DFT results

AuK3I2 [Immm, No. 71] by r2SCAN+rVV10 -> K 3p orbital occupancy per atom 6.0, VBM-referenced center of mass of the occupied K 3p partial DOS -12.55 eV, Au 5d orbital occupancy per atom 10, VBM-referenced center of mass of the occupied Au 5d partial DOS -0.95 eV, I 5p orbital occupancy per atom 5.7, VBM-referenced center of mass of the occupied I 5p partial DOS -0.97 eV
TlMnSbCl6 [P312] by r2SCAN+U+rVV10 -> Tl 6s orbital occupancy per atom 2.0, VBM-referenced center of mass of the occupied Tl 6s partial DOS -3.26 eV, Tl 6p orbital occupancy per atom 0.7, Mn 3d orbital occupancy per atom 5.2, VBM-referenced center of mass of the occupied Mn 3d partial DOS -3.03 eV, Sb 5s orbital occupancy per atom 2.0
La4Cu4O4SeS3 [P4mm] by r2SCAN -> La 5d orbital occupancy per atom 1.3, VBM-referenced center of mass of the occupied La 5d partial DOS -3.91 eV, La 4f orbital occupancy per atom 0.2, VBM-referenced center of mass of the occupied La 4f partial DOS -2.93 eV, Cu 3d orbital occupancy per atom 9.8, VBM-referenced center of mass of the occupied Cu 3d partial DOS -2.08 eV
In3SnO6 [R-3] by r2SCAN -> Sn 5p orbital occupancy per atom 0.9, barycentre of the filled part of the Sn 5p band referenced to the Fermi energy -7.41 eV, O 2p orbital occupancy per atom 4.9, barycentre of the filled part of the O 2p band referenced to the Fermi energy -6.20 eV